Computed values

Q: What does HSE06-D3//r2SCAN+rVV10 give for Nb(OEt)5 adsorbed on α-cristobalite SiO2(101) with 4.9 single silanols per nm² (coverage 0.61 per nm², intact) (remark: the same calculation in r2SCAN+rVV10 missed its lab check; counts from the monomer, though the vapour can be largely dimers)?
A: The adsorption energy, negative when adsorption is favourable is -1.50 eV.